Calculated properties

When an extra Ag atom in hydrogenated amorphous silicon, with 10% H (charge 0, mean over cells' lowest sites) is calculated with HSE06 on r2SCAN geometries (remark: not checked against measurements; a learned potential made the glass; charge or spin leaves the guest in some cells; the glass settled further in some cells), the solution energy relative to an isolated Ag atom is -1.82 eV. When the formation of [Ga(NH₃)₃(H₂O)₃]³⁺ from [Ga(NH₃)₂(H₂O)₄]³⁺ and NH₃ in water with loss of H₂O is calculated with ωB97M-V/C-PCM//B3LYP-D4 with no outer waters (remark: the same calculation in ωB97M-V/SMD missed its lab check), the log₁₀ K_bind (25 °C) is 6.4. We ran rev-vdW-DF2 on a 3-atom Mo cluster on hydroxylated monoclinic HfO2(-111), with 2.3 terminal OH and 2.3 bridging OH per nm² (non-reacted adsorption configuration) (remark: the same calculation in r2SCAN+rVV10 missed its lab check; may include a change of the surface itself) and found that its energy of the heaped or upright form less the flat-lying form is 0.53 eV. When the oxidation of SiH(GeH₃)F-H (a cluster analogue of SiGe) at its Si-H bond by ethaneperoxoic acid in aqueous media (explicit solvation by 3 extra waters, 1 molar etchant, oxidation in more than one elementary step) is calculated with LC-ωPBE-D3(BJ)/SMD//B3LYP-D4 (remark: this method missed its lab check), the Gibbs free energy barrier at 25 °C (largest rise from the reactants or any preceding minimum) is 104.6 kJ/mol and the log10 k (Eyring, per bond, k in s⁻¹, 25 °C, 1 M etchant) is -5.5. When tetragonal La₂BiN [P4/nmm, tetragonal] (r2SCAN-relaxed structure) is calculated with LAK + Boltzmann transport with a constant relaxation time (remark: the same calculation in r2SCAN missed its lab check on Hall coefficients for a constant mean free path; without dispersion, so weakly bound layers or chains may lie too far apart; its Fermi surface is small, so slight doping could change this greatly; it has a gap, or nearly one, in some functional, so may be no metal), the normal Hall coefficient at 295 K (low field along a, negative for n-type conduction) is 135 ×10⁻¹⁰ m³/C, the initial slope dρ_H/dB of the ordinary Hall resistivity at 295 K for B ∥ c (negative if electron-like) is -1620 ×10⁻¹⁰ m³/C and the directional mean of the ordinary Hall coefficient for ωcτ ≪ 1 at 295 K (RH < 0 for electrons) is -450 ×10⁻¹⁰ m³/C. When the acac-release step BH₂OC(CH₃)(CHC(CH₃)(O))* ⟶ acac* + BH₂* at the Rh(211) surface (acac: acetylacetonate) is calculated with rev-vdW-DF2 (remark: not checked against measurements), the reaction energy E_rxn, non-interacting separate adsorbates is 0.04 eV. We ran r2SCAN+rVV10//rev-vdW-DF2 on the elementary step Ta(NH₃)F₄(ad) → TaF₄(ad) + NH₃(ad) on ε-TaN(101̄1) terminated by N atoms (remark: this method puts whole depositions too far uphill) and found that its reaction energy E_rxn, non-interacting separate adsorbates is -0.58 eV. When iPrOH adsorbed on bare RuO2(110) (coverage 0.85 per nm², intact) is calculated with r2SCAN+rVV10 (remark: this method missed its lab check; the slab's magnetism is unchecked; the slab's magnetism is probably much exaggerated), the electronic adsorption energy ΔE_ads, exothermic negative is -1.90 eV. We ran ωB97X-D3(BJ) on gaseous AlMeF2⁻ (doublet, anion of: difluoro(methyl)aluminium) and found that its Al–C separation is 2.001 Å, its aluminum–fluorine distance (centre to ligand) is 1.717 Å, its θ_C-Al-F is 109 degrees and its F–Al–F valence angle is 108 degrees. When an O atom (bonded to 4 Ga; 3.04 Å from the defect) at interstitial H (charge -1; as H on metal; nearest metals Ga at 1.5 Å, Ga at 3.0 Å, Ga at 3.1 Å, Ga at 3.1 Å and Ga at 3.2 Å) in Ga₂O₃ in the amorphous state is calculated with r2SCAN (remark: not checked against measurements; a learned potential made the glass; usually not the lowest form at this charge; without the cell's charged background, about 0.2 eV higher per unit of positive charge; with the core hole its sign may differ), the initial-state ΔBE(O 1s) vs. the O mean in the defect-free film is 0.06 eV and the initial-state chemical shift of the O 1s XPS binding energy from the same atom's defect-free value is -0.15 eV. When the conversion of aqueous [PtCl₂(OH)₄]²⁻ to [PtCl₃(OH)₃]²⁻ and H₂O by H⁺ and Cl⁻ ions is calculated with r2SCAN-D4/SMD//B3LYP-D4 with 12 explicit outer waters (remark: not checked against measurements, and ωB97M-V/SMD's mean absolute error on binding constants is 1.8 log units), the log K at 25 °C is 4.1. We ran r2SCAN on interstitial N in HfZrO4 [Pc] (polar orthorhombic phase, Hf and Zr in alternate (001) planes, charge -3, on the O site with 2 Zr at 2.04 to 2.16 Å and 1 Hf at 2.13 Å) (remark: such values missed their lab check; metastable, as the same atoms form a lower defect) and found that its initial-state shift in O 1s core-electron binding energy (ΔCEBE) from its perfect-crystal value, for a single atom 1.2 Å from the defect center is -1.22 eV, its initial-state O 1s core-level binding-energy shift relative to the perfect crystal (single atom 2.8 Å from the defect center, lower value of the 2 inequivalent sites at that distance) is -0.46 eV, its O 1s BE shift vs. defect-free bulk in the initial-state approximation (single atom 2.8 Å from the defect centre, higher-valued of 2 environments at this distance) is -0.37 eV, its initial-state shift in O 1s core-electron binding energy (ΔCEBE) from its perfect-crystal value, for a single atom 2.9 Å from the defect center is -0.49 eV, its initial-state O 1s core-level binding-energy shift relative to the perfect crystal (single atom 3.1 Å from the defect center, lower value of the 2 inequivalent sites at that distance) is -0.67 eV and its O 1s BE shift vs. defect-free bulk in the initial-state approximation (single atom 3.1 Å from the defect centre, higher-valued of 2 environments at this distance) is -0.54 eV. When an O vacancy with added Cl near the interface of amorphous SiO2 on amorphous InGaZnO4 (model 2) (0.5 Å into the amorphous InGaZnO4 from interface 2) is calculated with HISS (remark: one site in one model; shallow levels aren't counted; includes a wider rearrangement of the stack), the lowest-formation-energy charge state across the whole amorphous InGaZnO₄ band gap is 1 e. When rock salt Ga0.75Sc0.25N with Lu on 16.7% of the cation sites (stress-free, one quasi-random Ga28Sc12Lu8N48 cell) is calculated with HSE06 on r2SCAN+rVV10 geometries (remark: not checked against measurements), the valence band offset relative to the wurtzite phase (anion-aligned) is 0.72 eV and the CBM relative to wurtzite CBM (aligned at the anions) is -0.18 eV. We ran RPBE ΔSCF on r2SCAN+rVV10 geometries on a C atom (bonded to 3 H and N; one of 4 alike) of intact adsorbed SiMe2(NMe2)2 on bare Co(0001) (coverage 1.19 per nm²) (remark: its lab check passed, but had no case like this; the hole is probably overscreened in this small cell) and found that its BE(C 1s) relative to the Fermi edge with single-line experimental calibration is 285.79 eV. We ran HSE06 (partly with r2SCAN force constants) + T-matrix and Boltzmann transport on an erbium-for-gallium substitution in rhombohedral ZnInGaO₄ [R3m, rhombohedral] (charge-neutral defect, ordered configuration, averaged over crystal directions) (remark: the same calculation in r2SCAN missed its lab check; the real, disordered material conducts heat much less well) and found that its concentration of defects at which the phonon thermal conductivity at 300 K falls by 10% is 3.9e+19 cm^-3 and its concentration of defects at which the phonon thermal conductivity at 300 K falls by 50% is 9.9e+20 cm^-3. We ran rev-vdW-DF2 on WHCl₄* on W(110) (remark: this method missed its lab check; some starts fell apart, so it may be short-lived) and found that its formation energy (reference species: W(s), HCl(g), H₂(g)) is -5.69 eV. When an In atom (bonded to 6 O; 2.60 Å from the defect) at interstitial H (charge +1; as a hydroxyl; nearest metals In at 2.3 Å, In at 2.5 Å, In at 2.6 Å, Ga at 2.6 Å and In at 3.2 Å) in amorphous In-Ga-Zn-O (In:Ga:Zn = 5:1:3) is calculated with r2SCAN (remark: such values missed their lab check, which had only other elements; a learned potential made the glass; the sign means little, as η is near 1), the ¹¹⁵In nuclear quadrupole coupling constant (C_Q) is 108 MHz and the EFG asymmetry parameter η is 0.98. When wurtzite ZnO [P6₃mc, hexagonal] (directionally averaged) is calculated with HSE06 (partly with r2SCAN force constants) + Boltzmann transport (3- and 4-phonon scattering) (remark: not checked against measurements), the κL (300 K, isotopically pure) is 59.8 W m⁻¹ K⁻¹. When MeNH2 adsorbed on hydroxylated monoclinic ZrO2(-111), with 4.5 bridging OH per nm² (associative (non-dissociative) adsorption at 0.75 nm⁻²) is calculated with r2SCAN+rVV10 (remark: a bond of the surface opens), the net QTAIM charge of the adsorbate is 0.08 e and the vacuum-level change caused by the adsorbate is -0.28 eV. We ran PBEsol on r2SCAN geometries on a PKA on the Si sublattice of cubic Si [Fd3̄m, cubic] (PKA coordinated by 4 Si, 144-atom supercell, 0 K, recoil direction [0.03 -1 0.37], 43° from the direction to a bonded neighbor, impact parameter 1.2 Å with the Si atom 4.3 Å ahead, single trajectory, PKA energy 15.7 eV) (remark: not checked against measurements) and found that its maximum potential energy along the trajectory relative to the perfect crystal is 11.45 eV. When the BiCl₃ crystal (molecular crystal, space group Pnma) is calculated with r2SCAN+rVV10//rev-vdW-DF2 (remark: the same calculation in rev-vdW-DF2 missed its lab check on differences between like compounds; melting and decomposition are ignored; the crystal's bond lengths may be wrong, to judge by measurements; the molecule's bonding changes as it leaves the crystal), the log10 vapour pressure (Pa) at 25 °C is -7.3, the log10 vapour pressure (Pa) at 175 °C is 0.1, the log10 vapour pressure (Pa) at 225 °C is 1.5, the log10 vapour pressure (Pa) at 275 °C is 2.7 and the temperature for a sublimation pressure of 1 Torr is 524 K. When the Rh_n cluster (n = 3) on silylated α-cristobalite SiO₂(101) (OSiMe3 coverage 2.4 nm⁻², OH coverage 2.4 nm⁻²) (lowest-energy structure found, unreacted with the surface) is calculated with r2SCAN+rVV10 (remark: this method missed its lab check; an atom lies within the surface; may include a change of the surface itself; rests on an intact structure that is metastable against reacting with the surface; the flat form isn't level), the Eb/n relative to isolated adatoms (positive = attractive) is 0.86 eV and the energy required to detach a single atom from the cluster onto the bare surface as an isolated adatom is 1.70 eV. We ran transition-state theory on rev-vdW-DF2//r2SCAN+rVV10 on the reaction Mo(CO)6 → Mo(CO)5* + CO at a full inhibitor layer of HCOOH (bound by HCOOH + NH2* → CHO2* + NH3; 4.3 per nm²), less one molecule per cell, on amorphous Si₃N₄ with 4.3 NH₂ and 4.3 NH per 100 Å² of surface (surface cell area 1.16 nm², p = 10 Pa) (remark: not checked against measurements; its edge-sharing tetrahedra may be unusually reactive; one patch of a glass that a learned potential made; the slab has a lower form; with estimated vibrations) and found that its log10 k_fwd (k_fwd in s⁻¹, adsorbed reactant) at 250 °C is -0.5.